Simulation summary

| formula | case | theory | remark | computed change in the band gap on doping (between the host-like band edges) [eV] |
|---|---|---|---|---|
| α-Ga₂O₃ (R-3c) with 1.56 % of the Ga atoms substituted by Hf, i.e. 6.5×10²⁰ Hf per cm³ | periodically repeated neutral dopants, lattice constants fixed at the undoped r2SCAN values, no SOC | LAK on r²SCAN geometries | the same calculation in HSE06 missed its lab check | 0.050 |
| diamond (Fd-3m) with Si on 3.12% of the C sites (5.5×10²¹ cm⁻³) | periodic array of neutral dopants, at the undoped r2SCAN lattice, no spin-orbit coupling | r2SCAN | the same calculation in HSE06 missed its lab check | -0.291 |
| Hf-doped cubic SrTiO₃ (Pm-3m) with 12.5% of the Ti sites substituted (2.1×10²¹ cm⁻³) | periodically repeated neutral dopants, lattice constants fixed at the undoped r2SCAN values, no SOC | LAK on r²SCAN geometries | the same calculation in HSE06 missed its lab check; forms that distort the whole host were lower | 0.104 |
| C-substituted GaP (F-43m, 1.56% C occupancy on the P site, 3.9×10²⁰ cm⁻³) | periodically repeated neutral dopants, lattice constants fixed at the undoped r2SCAN values, no SOC | LAK on r²SCAN geometries | the same calculation in HSE06 missed its lab check | -0.003 |
| InN (P63mc) at a doping level of 2.0×10²¹ cm⁻³ (6.25% substitution of N by O) | periodically repeated neutral dopants, lattice constants fixed at the undoped r2SCAN values, no SOC | LAK on r²SCAN geometries | the same calculation in HSE06 missed its lab check | -0.189 |
| Si₃Ge:Pb (P-4m2, [Pb] = 3.8×10²⁰ cm⁻³, 1.04% of Si sites) | ordered alloy, charge-neutral dopants repeated periodically, Si_2Ge_2-coordinated site, cell at the pristine-host r2SCAN lattice, site symmetry mm2 (C2v), spin-orbit omitted | HSE06 on r²SCAN geometries | this method missed its lab check; another form is close in energy, and other methods may prefer it | -0.038 |
| F-43m 3C-SiC with V impurities filling 6.25% of the Si sites (N_V = 3.0×10²¹ cm⁻³) | neutral dopants in a periodic supercell, lattice constants fixed at the undoped r2SCAN values, -42m site symmetry, without SOC | LAK on r²SCAN geometries | not checked against measurements; another form is close in energy, and other methods may prefer it; other states lie between the host-like edges | 0.180 |
| Hf-substituted 2H-WS₂ (P63/mmc, 4.17% of W replaced, N_Hf = 7.7×10²⁰ cm⁻³) | non-SOC calculation, bulk layered phase, ordered array of charge-neutral dopants, undoped lattice constants from r2SCAN+rVV10 | TASK on r²SCAN+rVV10 geometries | not checked against measurements; its carriers just fill a band of the ordered array, and might be free in a random alloy | -0.116 |
| 2H-MoTe2 (P63/mmc) with Sb on 2.08% of the Te sites (5.4×10²⁰ cm⁻³) | bulk layered crystal, periodic array of neutral dopants, at the undoped r2SCAN+rVV10 lattice, no spin-orbit coupling | LAK on r²SCAN+rVV10 geometries | the same calculation in HSE06 missed its lab check | -0.063 |
| Zn₂SnO₄ (P₄₁₂₂) doped with Ti on 6.25% of the Sn sites (7.7×10²⁰ cm⁻³) | periodically repeated neutral dopants, lattice constants fixed at the undoped r2SCAN values, no SOC | r2SCAN | the same calculation in HSE06 missed its lab check | 0.083 |
| cubic SrTiO3 (Pm-3m) with La on 12.5% of the Sr sites (2.1×10²¹ cm⁻³) | periodic array of neutral dopants, at the undoped r2SCAN lattice, no spin-orbit coupling | TASK on r²SCAN geometries | the same calculation in HSE06 missed its lab check; forms that distort the whole host were lower | 0.258 |
| anatase TiO₂ (I41/amd) with F at 0.781% of the O positions and a dopant density of 4.6 × 10²⁰ /cm³ | periodically repeated neutral dopants, lattice constants fixed at the undoped r2SCAN values, no SOC | LAK on r²SCAN geometries | the same calculation in HSE06 missed its lab check | 0.038 |